Simulation summary

| Compound | Space group | Functional | Result |
|---|---|---|---|
| Ru2PtCuAl2 | P4/mmm, tetragonal | r2SCAN | cell length a 3.015 Å; c-axis lattice parameter 8.827 Å |
| NbIrNi4 | F-43m | r2SCAN | cell length a 6.598 Å |